Crystal, System, Functional, Remark, Difference in electron barrier height averaged over both contacts (upward minus downward polarisation) [eV], E_up − E_down per unit area [J/m²], "top-electrode voltage needed to cancel the built-in energy bias between the two polarities, to first order [V]"
zero-bias junction of FE Hf0.5Zr0.5O2(001) (Pca2_1) with N-terminated TiN(111) on both sides, "8 cation planes thick, ordered alloy, rock-salt TiN strained to fit the film, abrupt single-domain model, polarization counted from cubic fluorite, with 1/2 O added for each outermost cation at its top interface", r2SCAN+rVV10, not checked against measurements; an electrode reconstructed, -1.33, 1.05, -0.83